DFT results

HfZr2Ti5N4 (Pmm2), C_{N} (next to 1 Hf and 5 Ti), 1-in-12 replacement
functional: HSE06
substitutional energy: 1.69 eV

Zr2AgS4 (Fd-3m), Cl_{S}, 1-in-32 replacement
functional: r²SCAN
substitutional energy: 0.24 eV

Mg2Si2P3As (C2), Sb_{As}, 1-in-8 replacement
functional: r²SCAN
substitutional energy: 0.93 eV

MgZnGa4O8 (C2/m), Si substituting for Ga (4-fold site), 1 in 8
functional: r²SCAN+D4
substitutional energy: 0.12 eV

YScAgCu (P4mm), Li_{Cu}, 1-in-8 replacement
functional: LDA
remark: doubtful: it includes the strain energy of another functional's geometry
substitutional energy: 0.71 eV

Sc2GeSe4 (R3m), As_{Se} (site 1 of 4), 1-in-16 replacement
functional: MS-PBEl
remark: doubtful: it includes the strain energy of another functional's geometry
substitutional energy: 1.25 eV

HfCu8In3 (Cm), Zn substituting for In (next to 12 Cu, 3 Hf and 1 In), 1 in 9
functional: optPBE-vdW
remark: doubtful: it includes the strain energy of another functional's geometry
substitutional energy: -0.18 eV

Pt2NiAl3 (P-4m2), Zn substituting for Pt, 1 in 8
functional: PBEsol
substitutional energy: 2.11 eV

ScBi4SbTe9 (Cm), Pb_{Bi} (site 3 of 4), 1-in-12 replacement
functional: r²SCAN+rVV10+SOC
remark: doubtful: it includes the strain energy of another functional's geometry
substitutional energy: -0.05 eV

Zr3GeO8 (I-42m), Cr substituting for Ge, 1 in 4
functional: HSE06
substitutional energy: 0.02 eV

Heusler Co2FeSi, Sb_{Si}, 1-in-8 replacement
functional: HSE06
remark: doubtful: it includes the strain energy of another functional's geometry
substitutional energy: 1.75 eV

La2Zn4Ga3Sn (C222), Zr_{La}, 1-in-6 replacement
functional: PBEsol
substitutional energy: 2.09 eV

Hf3TiAl8 (R3m), Zr substituting for Hf (next to 12 Al, 1 Hf and 3 Ti), 1 in 12
functional: r²SCAN+SOC
remark: doubtful: it includes the strain energy of another functional's geometry
substitutional energy: -0.29 eV

TaIrCoAl (R3m), Zn_{Al}, 1-in-8 replacement
functional: PBEsol
substitutional energy: 1.03 eV

Ta2Nb2W7Mo (P3m1), Hf_{Nb} (14-fold site), 1-in-6 replacement
functional: PBEsol
substitutional energy: 0.38 eV

NiSeS (P213), Pd_{Ni}, 1-in-8 replacement
functional: optB88-vdW
remark: doubtful: it includes the strain energy of another functional's geometry
substitutional energy: 0.20 eV

Tl4PbTe3 (I4/mcm), Cl_{Te} (8-fold site), 1-in-12 replacement
functional: rMS-RPBEl
remark: doubtful
substitutional energy: -0.37 eV

ε-Ti2N, Cd_{Ti}, 1-in-16 replacement
functional: r²SCAN
substitutional energy: 4.05 eV

Mg2Y3Au2AgIn (Cm), Pd substituting for Au, 1 in 6
functional: r²SCAN+SOC
remark: doubtful: it includes the strain energy of another functional's geometry
substitutional energy: 0.28 eV

CsMnAs (P4/nmm), Sb_{Mn}, 1-in-8 replacement
functional: PBEsol
remark: doubtful: the cell's symmetry or starting geometry may have kept it from a lower structure
substitutional energy: 1.28 eV

chalcostibite CuSbS2 (Pnma), V substituting for Cu, 1 in 8
functional: PET-OMat-S+D3(BJ) (machine-learned potential)
substitutional energy: 0.23 eV

Ba3Si2As4 (C2/c), Pb_{As} (next to 2 Si), 1-in-16 replacement
functional: r²SCAN
substitutional energy: 2.03 eV

CaPd6Sn6 (C2/m), Sb_{Sn} (site 2 of 3), 1-in-12 replacement
functional: LDA
remark: doubtful: it includes the strain energy of another functional's geometry
substitutional energy: 0.37 eV

chalcopyrite CdSiAs2, N_{As}, 1-in-16 replacement
functional: optPBE-vdW
remark: doubtful: it includes the strain energy of another functional's geometry
substitutional energy: 0.10 eV

2H-NbS2, Au_{Nb}, 1-in-8 replacement
functional: SCAN
remark: doubtful: it includes the strain energy of another functional's geometry
substitutional energy: 4.07 eV

Nb4O5 (P42/nmc), Lu_{Nb}, 1-in-16 replacement
functional: PET-OMat-S (machine-learned potential)
substitutional energy: -2.02 eV

SrCu2O3 (Cmmm), Li_{Cu}, 1-in-12 replacement
functional: r²SCAN+SOC
remark: doubtful: it includes the strain energy of another functional's geometry
substitutional energy: -2.05 eV

B2 RuSi, Li_{Ru}, 1-in-16 replacement
functional: BEEF-vdW
remark: doubtful: it includes the strain energy of another functional's geometry
substitutional energy: 1.77 eV

HfPt2NiSi4 (Pm), Al substituting for Si (next to 2 Ni), 1 in 16
functional: HSE06
substitutional energy: -0.39 eV

chalcopyrite ZnSnAs2, Te_{Zn}, 1-in-8 replacement
functional: MACE-MPA-0 (machine-learned potential)
substitutional energy: 2.39 eV

ScInAlN3 (P2/m), Sn_{Al}, 1-in-4 replacement
functional: r²SCAN+rVV10+SOC
remark: doubtful: it includes the strain energy of another functional's geometry
substitutional energy: 3.74 eV

HfZrTa2Ge2 (I4mm), vanadium substituting for Ta, 1-in-10 replacement
functional: PET-MAD-S 1.6 (machine-learned potential)
substitutional energy: -0.20 eV